Computed values

Within transition-state theory on r²SCAN+rVV10 (no better than guessing on published processes), the initial uptake of bis(ethylbenzene)molybdenum with no inhibitor on bare Mo(110) versus amorphous Ta2O5 with 4.7 OH per nm² (precursor at 10 Pa) (remark: this method missed its lab check on sticking probabilities; first steps on ideal surfaces, not a film's selectivity; one patch of a glass that a learned potential made; the limits are for a further step that takes 1 s or no time; the slab has a lower form; this approach missed its lab check on selectivity; uptake on Mo(110) may be too high; uptake on Ta2O5 may be too low) is found to have a log10 uptake-rate ratio, Mo(110) over Ta<sub>2</sub>O<sub>5</sub>, at 150 °C (lower bound) of 0.0, a log10 uptake-rate ratio, Mo(110) over Ta<sub>2</sub>O<sub>5</sub>, at 250 °C (lower bound) of 5.6, a log10 uptake-rate ratio, Mo(110) over Ta<sub>2</sub>O<sub>5</sub>, at 350 °C (lower bound) of 5.6, an upper limit of log10 of the uptake rate on Mo(110) over that on Ta<sub>2</sub>O<sub>5</sub> at 150 °C of 10.5, an upper limit of log10 of the uptake rate on Mo(110) over that on Ta<sub>2</sub>O<sub>5</sub> at 250 °C of 12.2 and an upper limit of log10 of the uptake rate on Mo(110) over that on Ta<sub>2</sub>O<sub>5</sub> at 350 °C of 13.3.